We ran CCSD(T)//ωB97X-D3(BJ) on the dissociative attachment of a free electron to SiH3I (gas phase, products SiH3⁻ and I) (remark: not checked against measurements) and found that its thermochemical onset at 0 K is 1.69 eV. When the gas-phase dissociative electron attachment e⁻ + GeHCl2 → GeCl2 + H⁻ is calculated with PBE0-D3(BJ)//ωB97X-D3(BJ) (remark: not checked against measurements), the thermochemical onset at 0 K is 0.71 eV. When the dissociation of an isolated ClO3F molecule into ClO3 and F⁻ upon capture of a free electron is calculated with ωB97M-V//ωB97X-D3(BJ) (remark: not checked against measurements), the thermochemical onset at 0 K is -0.59 eV. When the gas-phase dissociative ionization e⁻ + C2F5CH=CH2 → C2F5 + C2H3⁺ + 2 e⁻ (parent molecule: 3,3,4,4,4-pentafluoro-1-butene) is calculated with r²SCAN-D4//ωB97X-D3(BJ), the thermochemical onset at 0 K is 12.92 eV. We ran B2GP-PLYP-D3(BJ)//ωB97X-D3(BJ) on the gas-phase dissociative electron attachment e⁻ + ZrCl3(NH2) → ZrCl2(NH2) + Cl⁻ (remark: not checked against measurements) and found that its thermochemical onset at 0 K is 1.49 eV. When the gas-phase dissociative ionization e⁻ + nPrCOOH → CH2C(O)OH + C2H5⁺ + 2 e⁻ (parent molecule: butyric acid) is calculated with ωB97M-V//ωB97X-D3(BJ), the thermochemical onset at 0 K is 11.61 eV. When the gas-phase dissociative electron attachment e⁻ + HfCl3(dmp) → HfCl2(dmp)⁻ + Cl (dmp: 3-dimethylaminopropyl) is calculated with B2GP-PLYP-D3(BJ)//ωB97X-D3(BJ) (remark: not checked against measurements), the thermochemical onset at 0 K is 4.84 eV. We ran r²SCAN-D4//ωB97X-D3(BJ) on the dissociative attachment of a free electron to TiCl4(AsH3) (gas phase, products TiCl3(AsH3)⁻ and Cl) (remark: not checked against measurements) and found that its thermochemical onset at 0 K is 1.88 eV.